Simulation summary

ordered In0.8Ga0.2P0.2Sb0.8 [Cm], (0 1 0) facet, d_slab = 8.9 Å
functional: HISS
remark: doubtful: it includes the strain energy of another functional's geometry
surface energy: 0.51 J/m²

ZrInTe [I4/mmm], (100) surface, 6.0 Å film
functional: MACE-MPA-0 (machine-learned potential)
surface energy: 0.78 J/m²

Al8Cu2Co3 [Cmmm], (1 1 0) facet, d_slab = 19.6 Å
functional: PET-OMat-S (machine-learned potential)
surface energy: 1.31 J/m²

AlPtLa [Pnma], (0 0 1) facet, d_slab = 3.9 Å
functional: PET-OMAD-S (machine-learned potential)
surface energy: 1.03 J/m²

Zr3Ti3GeSi2 [P-62m], (10-10) surface, 18.2 Å film
functional: DFT (PBEsol)
surface energy: 2.55 J/m²

ordered Sr0.5Ca0.5ZnSn [P3m1], (11-20) facet, d_slab = 9.3 Å
functional: vdW-DF2
remark: doubtful: it includes the strain energy of another functional's geometry
surface energy: 0.72 J/m²

Ni4PdFe [C2/m], (1 1 0) facet, d_slab = 12.8 Å
functional: hybrid DFT (HSE06)
remark: doubtful: it includes the strain energy of another functional's geometry
surface energy: 1.75 J/m²

Al2GaAg3 [Pmmn], (0 1 0) facet, d_slab = 17.5 Å
functional: r²SCAN-L
remark: doubtful: it includes the strain energy of another functional's geometry
surface energy: 0.86 J/m²

MgH2OCl2 [Pnma], (0 0 1) facet, d_slab = 16.9 Å
functional: DFT (r2SCAN)
surface energy: 1.02 J/m²

Al2InPd8 [C2/m], (1 0 0) facet, d_slab = 19.3 Å
functional: mBEEF
remark: doubtful: it includes the strain energy of another functional's geometry
surface energy: 1.65 J/m²

Al5Pd2Ba [Immm], (0 1 0) facet, d_slab = 14.6 Å
functional: DFT (r2SCAN)
surface energy: 1.15 J/m²

Al6FeSi2 [P-62m], (10-10) facet, d_slab = 17.3 Å
functional: DFT (PBEsol)
surface energy: 1.02 J/m²

Y2Cu6Al [P-3m1], (10-10) surface, 13.9 Å film
functional: DFT (r2SCAN)
surface energy: 1.35 J/m²

Sn3Pt2 [R-3c], (11-20) facet, d_slab = 10.2 Å
functional: DFT (PBEsol)
surface energy: 1.05 J/m²

Ba2Se3 [I41md], (110) surface, 10.7 Å film
functional: DFT (PBEsol)
surface energy: 0.38 J/m²

TaV4Ga3 [Immm], (100) surface, 8.5 Å film
functional: hybrid DFT (HSE06)
remark: doubtful: it includes the strain energy of another functional's geometry
surface energy: 2.24 J/m²

Th2Ge [I4/mcm], (1 0 1) facet, d_slab = 4.6 Å
functional: hybrid DFT (HSE06)
remark: doubtful: it includes the strain energy of another functional's geometry
surface energy: 1.37 J/m²

Ti2IrRh [Cmcm], (001) surface, 6.4 Å film
functional: hybrid DFT (HSE06)
remark: doubtful: it includes the strain energy of another functional's geometry
surface energy: 2.53 J/m²

VZr3HfN5 [I4mm], (1 1 0) facet, d_slab = 9.0 Å
functional: DFT (r2SCAN)
remark: not the ground state
surface energy: 1.56 J/m²

Rb2LiCrBr6 [P-3m1], (10-10) surface, 6.3 Å film
functional: MS1
remark: doubtful: it includes the strain energy of another functional's geometry
surface energy: 0.10 J/m²

ZrPtGa2 [Pnma], (001) surface, 4.9 Å film
functional: MACE-MPA-0 (machine-learned potential)
surface energy: 1.43 J/m²

MoV2Ti [F-43m], (1 1 0) facet, d_slab = 4.3 Å
functional: DFT-LDA
remark: doubtful: it includes the strain energy of another functional's geometry
surface energy: 2.60 J/m²

AgAu8Pd2 [C2/m], (0 0 1) facet, d_slab = 12.3 Å
functional: EAM (force field)
surface energy: 1.40 J/m²

Ag6Cu [R-3], (10-11) surface, 14.2 Å film
functional: r²SCAN+SOC
remark: doubtful: it includes the strain energy of another functional's geometry
surface energy: 1.14 J/m²